Computed values

triclinic Ca1 Cl8 Co2 Cs1 in #2 | r²SCAN+U+rVV10 | electron density of states mass 14 m_e | effective density of conduction states at 300 K 1.3e+21 per cm³ | distance to the next conduction band of its spin 2.56 eV | hole mass 8.4 m_e | hole density of states mass 8.7 m_e | effective density of valence states at 300 K 6.4e+20 per cm³
PbTaF7 in P21/m | r²SCAN | electron density of states mass 9.1 m_e | effective density of conduction states at 300 K 6.9e+20 per cm³ | distance to the next conduction band 0.00 eV | hole mass 2.7 m_e | hole density of states mass 4.4 m_e | effective density of valence states at 300 K 2.3e+20 per cm³
orthorhombic Be1 Hf1 Rb2 Se4 in #70 | r²SCAN+rVV10 | electron density of states mass 1.7 m_e | effective density of conduction states at 300 K 5.8e+19 per cm³ | distance to the next conduction band 0.00 eV | hole mass 1.1 m_e | hole density of states mass 1.5 m_e | effective density of valence states at 300 K 4.6e+19 per cm³
tetragonal Cs1 O7 Pa1 V2 in #123 | r²SCAN | electron density of states mass 9.1 m_e | effective density of conduction states at 300 K 6.9e+20 per cm³ | distance to the next conduction band of its spin 0.00 eV | hole mass 8.4 m_e | hole density of states mass 19 m_e | effective density of valence states at 300 K 2.2e+21 per cm³
C14H14AgN5O2 in P2/c | r²SCAN+rVV10 | electron density of states mass 6.0 m_e | effective density of conduction states at 300 K 3.7e+20 per cm³ | distance to the next conduction band 0.00 eV | hole density of states mass 21 m_e | effective density of valence states at 300 K 2.5e+21 per cm³ | distance to the next valence band 0.00 eV
tetragonal F6 Fe1 In1 Na1 in #102 | r²SCAN+U | electron density of states mass 0.57 m_e | effective density of conduction states at 300 K 1.1e+19 per cm³ | distance to the next conduction band of its spin 1.17 eV | hole density of states mass 32 m_e | effective density of valence states at 300 K 4.5e+21 per cm³ | distance to the next valence band of its spin 0.00 eV
anti-K2NiF4-type Ca₄P₂O | r²SCAN | electron density of states mass 0.40 m_e | effective density of conduction states at 300 K 6.3e+18 per cm³ | distance to the next conduction band 0.71 eV | hole mass 0.86 m_e | hole density of states mass 1.2 m_e | effective density of valence states at 300 K 3.1e+19 per cm³
AlSb in F-43m | r²SCAN+rVV10 | electron density of states mass 1.4 m_e | effective density of conduction states at 300 K 4.1e+19 per cm³ | distance to the next conduction band 0.24 eV | hole mass 0.38 m_e | hole density of states mass 1.4 m_e | effective density of valence states at 300 K 4.1e+19 per cm³ [experiment: hole mass 0.4 m_e (zincblende, 300 K)]
tetragonal Mn1 Mo1 O4 in #82 | r²SCAN+U+rVV10 | electron density of states mass 4.2 m_e | effective density of conduction states at 300 K 2.2e+20 per cm³ | distance to the next conduction band of its spin 0.00 eV | hole mass 4.1 m_e | hole density of states mass 4.8 m_e | effective density of valence states at 300 K 2.7e+20 per cm³
triclinic Hf2 N2 O1 in #1 | r²SCAN | electron density of states mass 1.8 m_e | effective density of conduction states at 300 K 6.2e+19 per cm³ | distance to the next conduction band 0.09 eV | hole mass 1.5 m_e | hole density of states mass 2.6 m_e | effective density of valence states at 300 K 1e+20 per cm³
K3BeCl5 in I4/mcm | r²SCAN+rVV10 | electron density of states mass 0.42 m_e | effective density of conduction states at 300 K 6.9e+18 per cm³ | distance to the next conduction band 1.47 eV | hole mass 2.8 m_e | hole density of states mass 2.7 m_e | effective density of valence states at 300 K 1.1e+20 per cm³
rhombohedral Nb2 O6 Sn1 in #160 | r²SCAN | electron density of states mass 15 m_e | effective density of conduction states at 300 K 1.5e+21 per cm³ | distance to the next conduction band 0.38 eV | hole mass 3.4 m_e | hole density of states mass 12 m_e | effective density of valence states at 300 K 1.1e+21 per cm³